Relaxed structures from a DFT study of Ni on Al's site in Ga7AlAs8 (F-43m)

They can include metastable forms and reference structures, such as a clean host or a free molecule. Learned potentials proposed many of the starting structures, and made any amorphous part.

A periodic cell (Al7As64Ga56Ni, charge -1, atomic moments summing to 1.6 μB), relaxed in r2SCAN:
128
Lattice="-11.3396 0 11.3396 0 11.3396 11.3396 -11.3396 11.3396 0" pbc="T T T"
Ga -2.83 2.831 0.002
Ga -11.334 11.335 0.001
As -1.411 1.413 1.421
As -4.255 4.254 1.416
As -7.086 7.085 1.414
As -9.912 9.919 1.419
Ga -2.833 5.669 2.835
Ga -5.671 8.505 2.834
As -7.086 4.255 4.25
As -4.25 1.412 4.251
As -1.413 4.253 4.254
As -9.928 7.089 4.251
As -4.254 7.086 4.254
As -12.765 9.909 4.258
As -7.086 9.928 4.254
As -9.911 12.767 4.261
Al -5.669 5.669 5.668
Ga -8.507 8.506 5.666
Ga -2.833 8.505 5.67
Al -11.339 11.338 5.661
Ga -14.172 14.171 5.669
As -7.084 1.415 7.082
As -9.923 4.256 7.081
As -4.25 4.255 7.084
As -12.773 7.086 7.083
As -7.084 7.088 7.081
As -1.412 7.084 7.084
As -15.593 9.906 7.079
As -9.92 9.929 7.083
As -4.255 9.926 7.083
As -12.752 12.753 7.082
As -7.082 12.784 7.081
As -9.905 15.594 7.083
Ga -11.334 2.83 8.505
Ga -5.667 2.834 8.501
Ga -8.504 5.672 8.501
Ga -11.345 8.503 8.491
Ga -5.668 8.506 8.504
Ga -14.183 11.335 8.492
Ga -8.497 11.354 8.493
Ga -11.336 14.182 8.495
Ga -14.171 17.009 8.505
As -9.914 1.41 9.922
As -12.74 4.247 9.936
As -7.085 4.254 9.919
As -15.591 7.086 9.909
As -9.927 7.088 9.916
As -4.25 7.089 9.924
As -18.414 9.909 9.91
As -12.76 9.924 9.915
As -7.085 9.93 9.914
As -1.411 9.918 9.919
As -4.247 12.745 9.934
As -15.592 12.755 9.922
As -9.925 12.761 9.918
As -12.753 15.594 9.924
As -7.086 15.594 9.905
As -9.908 18.416 9.91
Al -11.334 5.669 11.342
Ga -14.183 8.505 11.334
Ga -8.503 8.507 11.329
Al -17.011 11.338 11.336
Ga -11.342 11.34 11.337
Al -5.667 11.336 11.342
Ga -19.84 14.171 11.343
Ga -14.183 14.184 11.342
Ga -8.501 14.181 11.332
Ga -17.009 17.012 11.345
Al -11.337 17.016 11.337
Ga -14.166 19.844 11.345
As -7.092 7.095 12.749
As -9.921 4.254 12.752
As -12.76 7.087 12.752
As -15.594 9.927 12.76
As -9.922 9.924 12.753
As -4.251 9.922 12.752
As -18.415 12.764 12.763
As -12.759 12.763 12.753
As -7.086 12.759 12.751
As -15.594 15.6 12.769
As -9.925 15.594 12.753
As -12.762 18.419 12.764
Ga -11.346 8.508 14.174
Ga -8.503 11.343 14.175
Ga -19.842 11.351 14.174
Ga -14.184 11.356 14.181
Ga -22.669 14.173 14.176
Ga -17.043 14.224 14.211
Ga -11.349 14.184 14.179
Ga -5.669 14.171 14.174
Ga -19.836 17 14.177
Ga -14.22 17.047 14.213
Ga -8.508 17.011 14.172
Ga -16.994 19.832 14.181
Ga -11.347 19.847 14.17
Ga -14.169 22.669 14.174
As -9.923 7.095 15.583
As -12.763 9.929 15.592
As -7.092 9.919 15.584
As -15.597 12.783 15.597
As -9.927 12.76 15.59
As -12.776 15.597 15.592
As -18.379 15.713 15.631
As -15.709 18.374 15.642
Al -11.334 11.335 17.009
Ga -17.01 11.358 17.008
Ga -19.799 14.227 16.97
Ga -14.181 14.188 17.048
Ga -8.504 14.174 17.006
Ni -16.95 16.941 17.048
Ga -22.664 17.01 17.007
Ga -11.354 17.011 17.006
Ga -19.825 19.825 17.023
Ga -14.221 19.799 16.972
Ga -17.009 22.666 17.004
As -18.361 18.366 18.308
As -9.919 9.92 18.421
As -12.742 12.746 18.429
As -15.594 15.61 18.429
Ga -14.169 11.34 19.845
Ga -16.97 14.184 19.84
Ga -19.797 17.042 19.793
Ga -14.171 16.977 19.846
Ga -22.666 19.841 19.843
Ga -17.037 19.799 19.795
Ga -19.838 22.668 19.842
Ga -17.01 17.009 22.664
Ga -19.841 19.842 22.667

A periodic cell (Al7As64Ga56Ni, atomic moments summing to 2.2 μB), relaxed in r2SCAN:
128
Lattice="-11.3396 0 11.3396 0 11.3396 11.3396 -11.3396 11.3396 0" pbc="T T T"
Ga 0 0 0
As -1.417 1.417 1.417
As -4.255 4.254 1.418
As -7.085 7.084 1.417
As -9.922 9.922 1.418
Ga -2.837 -0.002 2.837
Ga -5.671 2.834 2.836
Ga -11.337 14.175 2.837
As -4.256 1.416 4.256
As -7.086 4.253 4.254
As -1.418 4.254 4.255
As -9.921 7.083 4.255
As -4.254 7.085 4.254
As -12.759 9.919 4.25
As -7.085 9.92 4.253
As -9.917 12.762 4.254
Al -5.669 5.669 5.669
Ga -8.504 8.504 5.672
Al -11.339 11.339 5.67
Ga -14.175 14.173 5.672
As -7.084 1.416 7.085
As -9.921 4.253 7.085
As -4.254 4.253 7.085
As -12.761 7.087 7.084
As -7.085 7.084 7.084
As -1.417 7.084 7.085
As -15.593 9.913 7.087
As -9.923 9.923 7.085
As -4.254 9.92 7.085
As -12.755 12.754 7.085
As -7.086 12.762 7.085
As -9.915 15.593 7.089
Ga -8.504 5.671 8.505
Ga -11.339 8.503 8.503
Ga -5.672 8.503 8.504
Ga -14.175 11.336 8.503
Ga -8.503 11.338 8.503
Ga -17.007 14.173 8.504
Ga -11.34 14.173 8.504
Ga -14.174 17.006 8.504
Ga -11.338 19.842 8.503
As -9.922 1.418 9.922
As -12.761 4.251 9.918
As -7.084 4.253 9.921
As -15.596 7.087 9.917
As -9.923 7.086 9.924
As -4.255 7.082 9.921
As -18.428 9.92 9.92
As -12.757 9.919 9.922
As -7.085 9.923 9.923
As -1.419 9.922 9.922
As -15.592 12.754 9.924
As -9.922 12.755 9.922
As -4.254 12.762 9.916
As -12.755 15.592 9.923
As -7.089 15.593 9.915
As -9.919 18.425 9.919
Al -11.339 5.671 11.338
Ga -14.176 8.502 11.339
Ga -8.502 8.502 11.34
Al -17.008 11.341 11.34
Ga -11.338 11.336 11.339
Al -5.67 11.34 11.338
Ga -19.842 14.176 11.342
Ga -14.174 14.173 11.339
Ga -8.503 14.173 11.34
Ga -2.837 14.175 11.337
Ga -17.009 17.008 11.345
Al -11.34 17.008 11.34
Ga -14.177 19.84 11.34
Ga -8.504 19.841 11.338
As -9.92 4.251 12.76
As -12.755 7.085 12.754
As -7.084 7.086 12.763
As -15.593 9.924 12.754
As -9.921 9.919 12.758
As -4.25 9.919 12.759
As -18.425 12.762 12.763
As -12.756 12.754 12.757
As -7.085 12.754 12.755
As -15.589 15.592 12.763
As -9.923 15.593 12.755
As -12.762 18.425 12.762
Ga -14.174 5.671 14.174
Ga -17.006 8.504 14.173
Ga -11.339 8.501 14.176
Ga -19.842 11.342 14.177
Ga -14.175 11.338 14.175
Ga -8.502 11.336 14.175
Ga -17.017 14.195 14.195
Ga -11.338 14.173 14.174
Ga -19.827 17.001 14.192
Ga -14.195 17.018 14.195
Ga -8.504 17.006 14.174
Ga -16.998 19.826 14.191
Ga -11.341 19.84 14.177
As -9.917 7.086 15.595
As -12.755 9.924 15.592
As -7.086 9.913 15.593
As -15.593 12.762 15.592
As -9.923 12.754 15.592
As -12.762 15.592 15.589
As -18.372 15.652 15.648
As -15.651 18.372 15.651
Ga -14.173 8.504 17.006
Ga -17.009 11.343 17.008
Al -11.341 11.341 17.008
Ga -19.824 14.194 17.002
Ga -14.196 14.195 17.015
Ga -8.504 14.173 17.007
Ga -22.674 17.009 17.01
Ni -17.008 17.008 17.008
Ga -11.344 17.008 17.008
Ga -19.827 19.825 17.021
Ga -14.192 19.825 16.999
Ga -17.01 22.671 17.01
As -9.921 9.92 18.428
As -12.764 12.763 18.424
As -15.648 15.652 18.372
As -18.367 18.369 18.366
Ga -14.177 11.342 19.841
Ga -8.504 11.337 19.843
Ga -17.002 14.194 19.824
Ga -11.342 14.176 19.842
Ga -19.824 17.019 19.824
Ga -14.192 17.003 19.826
Ga -17.021 19.825 19.826
Ga -17.01 17.009 22.674

A periodic cell (Al7As64Ga56Ni, charge -2, atomic moments summing to 0.9 μB), relaxed in r2SCAN:
128
Lattice="-11.3396 0 11.3396 0 11.3396 11.3396 -11.3396 11.3396 0" pbc="T T T"
Ga -11.339 11.336 0.001
As -1.414 1.416 1.421
As -4.252 4.254 1.407
As -7.088 7.086 1.406
As -9.922 9.918 1.421
Ga -5.666 2.835 2.831
Ga -5.674 8.505 2.831
As -4.252 1.413 4.252
As -7.088 4.255 4.252
As -1.408 4.259 4.256
As -9.934 7.087 4.252
As -4.252 7.09 4.256
As -12.765 9.914 4.266
As -7.086 9.93 4.253
As -9.918 12.761 4.263
Ga -8.508 2.834 5.673
Ga -2.832 2.837 5.666
Al -5.668 5.67 5.67
Ga -8.506 8.504 5.664
Ga -2.828 8.508 5.677
Al -11.34 11.339 5.663
As -7.088 1.413 7.089
As -9.931 4.254 7.088
As -4.251 4.257 7.091
As -12.777 7.086 7.088
As -7.084 7.087 7.087
As -1.403 7.086 7.088
As -15.592 9.911 7.09
As -9.919 9.924 7.086
As -4.251 9.931 7.089
As -12.751 12.763 7.086
As -7.081 12.782 7.081
As -9.889 15.597 7.081
Ga -5.673 2.836 8.509
Ga -8.505 5.666 8.507
Ga -11.348 8.495 8.493
Ga -5.661 8.505 8.509
Ga -14.183 11.34 8.494
Ga -8.491 11.353 8.493
Ga -11.324 14.193 8.492
Ga -14.169 17.017 8.51
As -9.92 1.418 9.928
As -12.747 4.255 9.93
As -7.084 4.258 9.934
As -15.592 7.089 9.897
As -9.921 7.089 9.923
As -4.251 7.087 9.938
As -18.423 9.932 9.929
As -12.759 9.923 9.919
As -7.083 9.925 9.922
As -1.418 9.914 9.925
As -15.59 12.762 9.927
As -9.919 12.763 9.921
As -4.26 12.762 9.916
As -12.752 15.597 9.925
As -7.079 15.599 9.888
As -9.909 18.413 9.909
Al -11.339 5.666 11.339
Ga -14.187 8.494 11.329
Al -17.012 11.339 11.338
Ga -11.34 11.34 11.34
Al -5.659 11.34 11.341
Ga -8.489 14.194 11.323
Al -11.337 17.022 11.339
Ga -8.492 8.497 11.351
Ga -19.847 14.171 11.351
Ga -14.183 14.191 11.353
Ga -17.007 17.012 11.371
Ga -14.168 19.847 11.361
As -9.929 4.258 12.749
As -18.422 12.747 12.747
As -7.085 12.761 12.749
As -12.756 7.089 12.756
As -7.088 7.089 12.783
As -15.592 9.923 12.758
As -9.919 9.925 12.762
As -4.265 9.914 12.77
As -12.756 12.763 12.761
As -15.595 15.591 12.788
As -9.924 15.595 12.752
As -12.768 18.41 12.771
Ga -14.173 5.668 14.172
Ga -11.33 8.494 14.187
Ga -19.848 11.35 14.169
Ga -14.184 11.349 14.185
Ga -8.493 11.34 14.184
Ga -22.667 14.174 14.172
Ga -17.066 14.196 14.203
Ga -11.349 14.192 14.187
Ga -19.816 16.956 14.204
Ga -8.508 17.014 14.171
Ga -14.235 17.057 14.239
Ga -16.965 19.796 14.234
Ga -11.356 19.847 14.17
Ga -14.169 22.667 14.171
As -9.896 7.092 15.591
As -12.755 9.925 15.593
As -7.091 9.91 15.594
As -15.59 12.779 15.592
As -9.927 12.758 15.593
As -12.784 15.591 15.599
As -18.343 15.674 15.632
As -15.71 18.325 15.716
Ga -19.79 14.223 16.947
Al -11.338 11.339 17.017
Ga -17.005 11.363 17.007
Ga -22.648 17.015 17.008
Ni -17.043 16.96 17.048
Ga -11.364 17.009 17.009
Ga -14.228 19.797 16.968
Ga -17.01 22.663 17.01
Ga -14.2 14.195 17.068
Ga -19.814 19.823 17.063
As -15.626 15.674 18.346
As -18.328 18.397 18.331
As -9.926 9.932 18.425
As -12.746 12.748 18.427
Ga -16.946 14.223 19.79
Ga -14.199 16.956 19.818
Ga -19.779 17.07 19.779
Ga -22.662 19.849 19.85
Ga -17.06 19.824 19.816
Ga -14.164 11.348 19.852
Ga -11.345 14.167 19.854
Ga -19.85 22.673 19.853
Ga -14.166 14.169 22.67
Ga -17.007 17.013 22.652
Ga -19.85 19.849 22.665

A periodic cell (Al3As32Ga28Ni, charge -1, atomic moments summing to 1.6 μB), relaxed in r2SCAN:
64
Lattice="0 11.3396 0 -11.3396 0 0 0 0 11.3396" pbc="T T T"
Ga -5.671 5.667 0.002
As -7.082 1.419 1.421
As -1.414 1.424 1.413
As -9.917 4.253 1.421
As -4.258 4.254 1.435
As -7.082 7.08 1.436
As -1.411 7.085 1.407
As -9.911 9.922 1.414
As -4.25 9.925 1.407
Ga -8.499 -0.001 2.843
Ga -11.338 2.837 2.843
Ga -2.846 5.707 2.846
Ga -11.338 8.505 2.825
Ga -5.628 8.49 2.847
Ga -2.831 11.338 2.826
Ga -5.695 2.864 2.878
Ga -8.471 5.639 2.877
As -4.251 1.411 4.249
As -9.923 7.085 4.248
As -1.408 9.928 4.247
As -9.93 1.406 4.262
As -1.43 4.257 4.253
As -4.271 7.065 4.28
As -7.079 9.905 4.253
As -7.04 4.295 4.357
Ga -8.494 2.841 5.644
Ni -5.634 5.7 5.607
Ga -2.84 8.496 5.628
Ga -2.877 2.87 5.683
Ga -11.337 5.666 5.672
Ga -8.463 8.456 5.683
Ga -5.67 11.338 5.672
Al -0.003 11.331 5.668
As -4.354 4.307 7.02
As -7.027 6.98 7.021
As -7.095 1.415 7.089
As -1.429 1.422 7.078
As -9.921 4.241 7.089
As -1.427 7.087 7.079
As -9.912 9.905 7.077
As -4.25 9.909 7.08
Ga -2.845 0.005 8.501
Ga -0.007 2.834 8.501
Ga -5.647 2.852 8.477
Ga -8.484 5.688 8.478
Ga -2.878 5.652 8.459
Ga -11.331 8.492 8.502
Ga -5.684 8.457 8.46
Ga -8.503 11.329 8.501
As -9.922 1.414 9.925
As -4.266 1.415 9.923
As -7.085 4.25 9.911
As -1.433 4.256 9.911
As -9.921 7.07 9.923
As -4.253 7.082 9.918
As -7.08 9.903 9.912
As -1.419 9.918 9.91
Ga -8.497 2.84 11.336
Ga -2.848 2.837 11.337
Al -0.004 5.672 11.336
Ga -8.5 8.489 11.337
Ga -2.832 8.504 11.336
Al -5.664 11.332 11.336
Ga -0.002 11.334 11.336

A periodic cell (Al3As32Ga28Ni, charge +2, net moment 1 μB), relaxed in HSE06:
64
Lattice="0 11.3396 0 -11.3396 0 0 0 0 11.3396" pbc="T T T"
Al -0.009 5.69 0.006
Ga -2.824 8.512 0.001
Al -5.645 11.326 0.006
As -7.09 1.419 1.41
As -1.414 1.417 1.418
As -9.916 4.245 1.41
As -4.242 4.262 1.417
As -7.074 7.093 1.417
As -1.429 7.089 1.427
As -9.919 9.921 1.417
As -4.247 9.907 1.429
Ga -8.493 0.007 2.829
Ga -11.328 2.842 2.83
Ga -5.634 2.845 2.824
Ga -8.491 5.701 2.825
Ga -0.001 8.511 2.826
Ga -2.824 11.336 2.827
Ga -2.861 5.706 2.862
Ga -5.63 8.475 2.862
As -1.422 4.263 4.245
As -7.073 9.914 4.246
As -1.427 9.909 4.247
As -9.93 1.405 4.25
As -4.252 1.416 4.255
As -7.075 4.261 4.266
As -9.921 7.084 4.255
As -4.356 6.98 4.355
Ga -2.84 2.862 5.646
Ga -8.474 8.495 5.646
Ga -2.859 8.477 5.632
Ga -5.671 0.006 5.67
Ga -8.499 2.837 5.658
Ni -5.728 5.608 5.695
Ga -11.33 5.664 5.669
Al -0.009 11.327 5.654
As -7.083 1.426 7.081
As -1.419 1.428 7.087
As -9.911 4.254 7.081
As -4.299 4.294 7.065
As -7.042 7.036 7.066
As -1.418 7.091 7.07
As -9.908 9.917 7.086
As -4.245 9.917 7.07
Ga -8.492 0.01 8.491
Ga -2.827 0.01 8.496
Ga -11.326 2.844 8.492
Ga -5.658 2.844 8.495
Ga -8.491 5.678 8.495
Ga -2.827 5.701 8.489
Ga -11.325 8.509 8.495
Ga -5.634 8.509 8.49
As -9.921 1.415 9.918
As -4.253 1.412 9.923
As -1.415 4.245 9.911
As -7.081 4.254 9.913
As -9.924 7.083 9.924
As -4.254 7.081 9.923
As -7.09 9.921 9.911
As -1.416 9.919 9.915
Ga -11.33 0.006 11.331
Ga -8.492 2.844 11.324
Ga -2.825 2.839 11.329
Ga -5.671 5.665 11.334
Ga -8.497 8.511 11.329

A periodic cell (Al3As32Ga28Ni, charge +1, net moment 2 μB), relaxed in HSE06 with forces of up to 0.17 eV/Å left:
64
Lattice="0 11.3396 0 -11.3396 0 0 0 0 11.3396" pbc="T T T"
Al -0.002 5.683 0.005
Ga -2.827 8.508 0.006
Al -5.652 11.334 0.005
As -7.088 1.425 1.416
As -1.418 1.416 1.412
As -9.911 4.248 1.416
As -4.243 4.263 1.413
As -7.073 7.093 1.414
As -1.427 7.079 1.422
As -9.919 9.918 1.412
As -4.257 9.908 1.421
Ga -8.496 0.006 2.833
Ga -11.33 2.84 2.833
Ga -5.635 2.851 2.841
Ga -8.484 5.7 2.84
Ga -0.007 8.511 2.826
Ga -2.825 11.329 2.827
Ga -2.861 5.699 2.869
Ga -5.636 8.474 2.869
As -9.922 1.414 4.245
As -4.246 1.407 4.248
As -1.42 4.259 4.239
As -9.929 7.09 4.247
As -7.078 9.914 4.239
As -7.056 4.28 4.276
As -4.358 6.978 4.347
As -1.425 9.911 4.251
Ga -2.86 8.476 5.64
Ga -5.671 0.004 5.667
Ga -8.492 2.844 5.662
Ga -2.829 2.847 5.658
Ni -5.714 5.621 5.707
Ga -11.331 5.665 5.667
Ga -8.49 8.507 5.659
Al -0.002 11.334 5.658
As -4.29 4.284 7.034
As -7.052 7.046 7.033
As -7.083 1.424 7.083
As -1.415 1.419 7.086
As -9.911 4.253 7.083
As -1.419 7.09 7.068
As -9.918 9.922 7.086
As -4.247 9.917 7.068
Ga -8.495 0.008 8.5
Ga -2.828 0.007 8.503
Ga -11.328 2.841 8.499
Ga -5.65 2.848 8.49
Ga -8.488 5.686 8.489
Ga -2.833 5.691 8.485
Ga -11.328 8.508 8.504
Ga -5.645 8.502 8.485
As -9.921 1.415 9.919
As -4.254 1.413 9.919
As -1.42 4.249 9.908
As -7.082 4.255 9.904
As -9.923 7.082 9.92
As -4.254 7.081 9.916
As -7.086 9.916 9.908
As -1.419 9.916 9.917
Ga -11.332 0.004 11.338
Ga -8.49 2.846 11.328
Ga -2.829 2.84 11.334
Ga -5.669 5.667 11.335
Ga -8.496 8.507 11.333

A periodic cell (Al3As32Ga28Ni, net moment 3 μB), relaxed in HSE06 with forces of up to 0.16 eV/Å left:
64
Lattice="0 11.3396 0 -11.3396 0 0 0 0 11.3396" pbc="T T T"
Al -0.003 5.677 0.003
Ga -2.83 8.506 0.004
Al -5.659 11.333 0.002
As -7.088 1.42 1.413
As -1.416 1.417 1.415
As -9.915 4.247 1.411
As -4.241 4.262 1.417
As -7.073 7.095 1.418
As -1.422 7.083 1.422
As -9.919 9.92 1.415
As -4.254 9.914 1.421
Ga -8.499 -0.001 2.833
Ga -11.336 2.837 2.833
Ga -5.654 2.845 2.832
Ga -8.491 5.682 2.832
Ga -0.003 8.506 2.831
Ga -2.83 11.332 2.83
Ga -2.864 5.7 2.865
Ga -5.636 8.471 2.865
As -9.925 1.411 4.248
As -1.421 4.262 4.242
As -7.074 9.915 4.242
As -4.248 1.417 4.25
As -7.059 4.277 4.266
As -4.342 6.993 4.343
As -9.919 7.088 4.25
As -1.421 9.915 4.253
Ga -8.494 2.843 5.65
Ga -2.863 8.473 5.637
Ga -5.668 0 5.667
Ga -2.839 2.853 5.661
Ni -5.715 5.62 5.696
Ga -11.335 5.668 5.667
Ga -8.483 8.497 5.661
Al -0.003 11.332 5.661
As -4.282 4.295 7.048
As -7.04 7.054 7.047
As -7.078 1.43 7.079
As -1.415 1.423 7.084
As -9.906 4.258 7.08
As -1.419 7.092 7.074
As -9.912 9.921 7.085
As -4.242 9.917 7.074
Ga -8.495 0.011 8.494
Ga -2.832 0.002 8.499
Ga -11.326 2.84 8.493
Ga -5.646 2.848 8.49
Ga -8.487 5.69 8.489
Ga -2.835 5.679 8.489
Ga -11.333 8.503 8.499
Ga -5.657 8.502 8.489
As -9.92 1.417 9.919
As -4.25 1.412 9.922
As -1.412 4.248 9.913
As -7.079 4.258 9.905
As -9.924 7.085 9.922
As -4.25 7.087 9.919
As -7.088 9.923 9.914
As -1.416 9.919 9.918
Ga -11.337 -0.001 11.336
Ga -8.493 2.842 11.324
Ga -2.832 2.836 11.333
Ga -5.668 5.668 11.335
Ga -8.5 8.503 11.333

A periodic cell (Al3As32Ga28Ni, charge -2, net moment 1 μB), relaxed in HSE06:
64
Lattice="0 11.3396 0 -11.3396 0 0 0 0 11.3396" pbc="T T T"
Al -11.338 5.663 0.006
Al -5.673 11.337 0.005
As -7.075 1.427 1.421
As -1.419 1.416 1.415
As -9.908 4.26 1.42
As -4.248 4.253 1.422
As -7.084 7.088 1.422
As -1.415 7.076 1.406
As -9.919 9.916 1.416
As -4.26 9.922 1.407
Ga -8.5 0.006 2.835
Ga -11.33 2.836 2.835
Ga -0.003 8.495 2.833
Ga -2.84 11.334 2.833
Ga -5.706 2.879 2.876
Ga -8.457 5.629 2.876
Ga -2.86 5.713 2.861
Ga -5.623 8.476 2.86
As -4.249 1.422 4.249
As -1.423 4.246 4.245
As -9.914 7.086 4.249
As -7.089 9.913 4.246
As -9.918 1.418 4.264
As -6.998 4.338 4.327
As -4.313 7.023 4.286
As -1.417 9.919 4.255
Ga -8.456 2.881 5.613
Ga -2.872 8.463 5.609
Ga -2.844 2.844 5.707
Ni -5.625 5.71 5.721
Ga -0.002 5.668 5.666
Ga -8.491 8.492 5.707
Ga -5.668 11.334 5.666
Al 0 11.336 5.661
As -4.292 4.267 7.02
As -7.068 7.045 7.02
As -7.078 1.433 7.079
As -1.402 1.404 7.082
As -9.903 4.259 7.079
As -1.433 7.084 7.083
As -9.931 9.934 7.082
As -4.252 9.902 7.081
Ga -8.49 0.005 8.491
Ga -11.331 2.846 8.49
Ga -5.612 2.858 8.474
Ga -2.869 5.612 8.46
Ga -8.478 5.724 8.473
Ga -5.723 8.466 8.461
Ga -0.002 8.495 8.496
Ga -2.841 11.333 8.495
As -9.915 1.421 9.914
As -4.26 1.398 9.93
As -7.081 4.255 9.897
As -1.413 4.258 9.919
As -9.938 7.075 9.93
As -4.254 7.081 9.898
As -7.077 9.923 9.919
As -1.419 9.917 9.918
Ga -11.335 0 11.335
Ga -8.489 2.845 11.332
Ga -2.84 2.835 11.331
Ga -5.669 5.667 11.333
Ga -8.501 8.495 11.331
Ga -2.843 8.493 11.33

A periodic cell (Al3As32Ga28Ni, charge -3), relaxed in HSE06:
64
Lattice="0 11.3396 0 -11.3396 0 0 0 0 11.3396" pbc="T T T"
As -7.094 1.404 1.394
As -1.428 1.409 1.415
As -9.931 4.241 1.395
As -4.261 4.248 1.433
As -7.087 7.076 1.434
As -1.425 7.072 1.412
As -9.927 9.908 1.414
As -4.264 9.911 1.413
Ga -0.009 2.835 2.837
Ga -0.001 8.481 2.84
Ga -8.501 11.327 2.836
Ga -2.854 11.335 2.841
Ga -5.747 2.869 2.863
Ga -8.465 5.589 2.865
Ga -2.9 5.734 2.887
Ga -5.602 8.437 2.888
As -9.936 1.4 4.244
As -4.264 1.436 4.249
As -1.446 4.249 4.248
As -9.9 7.072 4.249
As -7.088 9.891 4.249
As -1.424 9.911 4.248
As -6.978 4.357 4.33
As -4.388 6.948 4.374
Ga -8.451 2.886 5.569
Ga -2.899 8.437 5.586
Ga -2.88 2.87 5.732
Ni -5.686 5.649 5.668
Ga -0.005 5.663 5.662
Ga -8.465 8.455 5.732
Ga -5.672 11.331 5.662
Al -0.009 11.327 5.654
As -4.347 4.358 6.965
As -6.978 6.989 6.965
As -1.408 1.406 7.08
As -7.076 1.453 7.062
As -9.883 4.26 7.064
As -1.448 7.078 7.076
As -9.929 9.928 7.08
As -4.258 9.888 7.077
Ga -5.584 2.885 8.437
Ga -8.451 5.753 8.438
Ga -8.487 0.016 8.472
Ga -11.32 2.848 8.472
Ga -2.879 5.589 8.452
Ga -5.746 8.456 8.452
Ga -0.007 8.487 8.488
Ga -2.849 11.329 8.489
As -9.919 1.416 9.907
As -4.258 1.401 9.924
As -1.407 4.241 9.916
As -7.076 4.259 9.87
As -9.936 7.078 9.924
As -4.261 7.074 9.885
As -7.096 9.928 9.916
As -1.429 9.906 9.913
Ga -8.487 2.849 11.308
Ga -2.849 2.836 11.335
Ga -5.674 5.663 11.33
Al -0.009 5.667 11.335
Ga -8.5 8.486 11.335
Ga -2.854 8.482 11.33
Al -5.669 11.326 11.334
Ga -0.004 11.333 11.329

A periodic cell (Al3As32Ga28Ni, charge +3, net moment 2 μB), relaxed in HSE06:
64
Lattice="0 11.3396 0 -11.3396 0 0 0 0 11.3396" pbc="T T T"
Al -0.015 5.69 0.001
Ga -2.817 8.517 0
Al -5.64 11.326 0
As -7.091 1.403 1.411
As -1.421 1.418 1.414
As -9.93 4.245 1.411
As -4.242 4.261 1.419
As -7.072 7.09 1.423
As -1.427 7.091 1.442
As -9.916 9.914 1.416
As -4.242 9.905 1.441
Ga -8.498 0.001 2.826
Ga -2.82 0 2.831
Ga -11.333 2.837 2.823
Ga -5.63 2.83 2.811
Ga -8.494 5.693 2.818
Ga -11.334 8.512 2.832
Ga -2.862 5.707 2.856
Ga -5.629 8.474 2.858
As -7.101 4.216 4.216
As -9.94 1.394 4.256
As -4.248 1.417 4.26
As -1.421 4.256 4.253
As -9.909 7.085 4.259
As -7.077 9.91 4.252
As -1.431 9.901 4.254
As -4.338 6.993 4.361
Ga -8.505 2.829 5.638
Ga -2.856 8.483 5.636
Ga -5.674 0.008 5.654
Ga -2.85 2.873 5.667
Ni -5.76 5.605 5.65
Ga -11.328 5.669 5.652
Ga -8.464 8.489 5.669
Al -0.018 11.321 5.662
As -4.315 4.325 7.05
As -7.082 1.428 7.092
As -1.416 1.435 7.085
As -9.901 4.251 7.09
As -7.021 7.045 7.078
As -1.413 7.085 7.088
As -9.906 9.921 7.087
As -4.247 9.925 7.087
Ga -8.491 0.008 8.492
Ga -2.819 0.022 8.492
Ga -11.326 2.844 8.492
Ga -5.653 2.863 8.478
Ga -8.482 5.689 8.486
Ga -2.834 5.696 8.49
Ga -11.318 8.517 8.494
Ga -5.631 8.513 8.501
As -9.918 1.415 9.922
As -4.258 1.418 9.922
As -7.089 4.246 9.925
As -1.418 4.25 9.908
As -9.922 7.079 9.93
As -4.249 7.084 9.937
As -7.086 9.919 9.917
As -1.413 9.923 9.921
Ga -11.325 0.009 11.332
Ga -8.494 2.842 11.332
Ga -2.828 2.845 11.318
Ga -5.676 5.664 11.326
Ga -8.491 8.507 11.324

A periodic cell (Al3As32Ga28Ni, net moment 1 μB), relaxed in HSE06:
64
Lattice="0 11.3396 0 -11.3396 0 0 0 0 11.3396" pbc="T T T"
Ga -11.335 0.002 0
Ga -8.493 2.842 0.01
Ga -5.67 5.664 0.002
As -7.08 1.423 1.431
As -1.418 1.422 1.411
As -9.911 4.255 1.43
As -4.246 4.258 1.425
As -7.076 7.088 1.424
As -1.401 7.088 1.398
As -9.916 9.918 1.411
As -4.249 9.935 1.398
Ga -8.496 0.002 2.843
Ga -2.827 0.003 2.831
Ga -11.333 2.84 2.843
Ga -2.828 5.71 2.835
Ga -11.333 8.508 2.831
Ga -5.627 8.508 2.835
Ga -5.663 2.872 2.876
Ga -8.464 5.673 2.876
As -1.432 4.251 4.245
As -4.252 7.085 4.246
As -7.082 9.906 4.245
As -1.4 9.935 4.244
As -9.923 1.413 4.256
As -4.252 1.412 4.251
As -7.062 4.274 4.338
As -9.925 7.082 4.252
Ni -5.627 5.711 5.622
Ga -2.828 8.507 5.63
Al -11.334 0 5.671
Ga -8.499 2.837 5.675
Ga -2.858 2.857 5.69
Ga -0.005 5.664 5.668
Ga -8.478 8.479 5.688
Ga -5.669 11.333 5.668
As -4.344 4.271 7.027
As -7.067 6.994 7.028
As -7.086 1.407 7.09
As -1.42 1.417 7.08
As -9.929 4.25 7.089
As -1.431 7.085 7.078
As -9.917 9.914 7.082
As -4.25 9.904 7.077
Ga -2.837 0.003 8.501
Ga -5.653 2.843 8.493
Ga -0.003 2.835 8.505
Ga -8.492 5.681 8.494
Ga -2.871 5.654 8.461
Ga -11.334 8.5 8.501
Ga -5.68 8.464 8.462
Ga -8.501 11.335 8.506
As -9.92 1.417 9.926
As -4.261 1.411 9.921
As -7.088 4.247 9.919
As -1.428 4.256 9.907
As -9.923 7.076 9.919
As -4.259 7.076 9.909
As -7.082 9.906 9.905
As -1.42 9.917 9.915
Al -5.666 0.001 11.335
Ga -2.839 2.841 11.334
Al -11.332 5.672 11.336
Ga -8.495 8.497 11.335
Ga -2.833 8.504 11.333
